Computed values

[DFT-r2SCAN] Fe4PtTa (F-43m): average partial charge on tantalum by Bader partitioning = 1.30 e, average partial charge on iron by Bader partitioning = -0.04 e, average partial charge on platinum by Bader partitioning = -1.15 e
[DFT-r2SCAN] ScMgPdAu (F-43m): bare Drude plasma energy = 6.59 eV, lowest plasmon excitation energy = 11.32 eV, negative of the ratio of the real to the imaginary part of the permittivity at 633 nm = 1.2, solar absorptance at zero transmittance = 28 %, visible light transmittance of a 10 nm film = 54 %, average imaginary part of the interband relative permittivity (800–2500 nm) = 26
[DFT-r2SCAN] HfZrCo2 (P4/mmm): bare Drude plasma energy = 4.74 eV, minimum unscreened plasma energy over polarizations = 4.65 eV, lowest plasmon excitation energy = 15.56 eV, solar absorptance at zero transmittance = 50 %, visible light transmittance of a 10 nm film = 27 %, hyperbolic bandwidth = 0.00 eV
[DFT-r2SCAN] FeInRhZr (F-43m): logarithmic volume derivative of the magnetic moment = 1.02, K = 146 GPa